DFT results

C2GaSbZr4 [P-6m2]
functional: r2SCAN
total DOS at the Fermi energy calculated with SOC: 0.39 per eV per atom

AgAu3Ge4Sr2 [P-4m2]
functional: r2SCAN
total DOS at the Fermi energy calculated with SOC: 0.35 per eV per atom

Mn3NbPt12 [P4/mmm]
functional: r2SCAN
total DOS at the Fermi energy calculated with SOC: 0.66 per eV per atom
E_coh (SOC): 5.42 eV atom⁻¹

AgMg14Sn [P4/mmm]
functional: r2SCAN
total DOS at the Fermi energy calculated with SOC: 0.39 per eV per atom

Fe2InPt8 [C2/m]
functional: r2SCAN
total DOS at the Fermi energy calculated with SOC: 0.65 per eV per atom

CuInTh [F-43m]
functional: r2SCAN
total DOS at the Fermi energy calculated with SOC: 0.10 per eV per atom

Br5MnTl2 [P4/mmm]
functional: r2SCAN+U+rVV10
total DOS at the Fermi energy calculated with SOC: 0.16 per eV per atom

CuPd6Sn2 [P4_2/mnm]
functional: r2SCAN
total DOS at the Fermi energy calculated with SOC: 0.39 per eV per atom

La2Pt3Ge [Fmmm]
functional: r2SCAN
total DOS at the Fermi energy calculated with SOC: 0.37 per eV per atom

W2MoTe4S2 [P3m1]
functional: r2SCAN+rVV10
total DOS at the Fermi energy calculated with SOC: 0.06 per eV per atom

Ba2IrNiZn6 [R-3m]
functional: r2SCAN
total DOS at the Fermi energy calculated with SOC: 0.25 per eV per atom

RbTe6 [C2/c]
functional: r2SCAN+rVV10
total DOS at the Fermi energy calculated with SOC: 0.14 per eV per atom